DFT results

Q: What does B3LYP-D4/C-PCM give for TS2 for cleavage of the Si–O bond of the SiO2 model cluster Si(OH)F2-OSiH3 by H3PO4 in water (no further explicit waters, etchant at 1 mol/L, associative path; at this point: H transfer)?
A: The internuclear distance of the scissile Si–O bond to the leaving group is 1.803 Å and the magnitude of the imaginary wavenumber is 567 cm⁻¹.

Q: What does B3LYP-D4/C-PCM give for the second transition state in the aqueous cleavage of the Si-O bond of SiF3-OZr(OH)3 (a cluster model of a silicate of Zr) by HF with H3O⁺ (3 further explicit waters, etchant at 1 mol/L, its parts already together, associative path; at this point: H transfer)?
A: The internuclear distance of the scissile Si–O bond to the leaving group is 1.674 Å and the magnitude of the imaginary wavenumber is 644 cm⁻¹.

Q: What does B3LYP-D4/C-PCM give for the transition state in the aqueous cleavage of the Si-O bond of Si(CH2CH2CF3)(CH3)2-OSiH3 (a cluster model of a silylated oxide or low-k film) by water (helped by H3PO4) (3 further explicit waters, etchant at 1 mol/L, direct path with no adduct; at this point: Si-O forms, Si-O breaks and 2 H transfers)?
A: The internuclear distance of the scissile Si–O bond to the leaving group is 2.257 Å, the magnitude of the imaginary wavenumber is 65 cm⁻¹, the forming Si–O bond distance is 1.904 Å and the angle θ between the incipient bond and the bond to the leaving group (LG) is 177 deg.

Q: What does B3LYP-D4/C-PCM give for the fourth transition state in the aqueous cleavage of the Si-O bond of SiF3-OAl(OH)3⁻ (a cluster model of a silicate of Al) by HF (3 further explicit waters, etchant at 1 mol/L, associative path; at this point: H transfer)?
A: The internuclear distance of the scissile Si–O bond to the leaving group is 1.868 Å and the magnitude of the imaginary wavenumber is 467 cm⁻¹.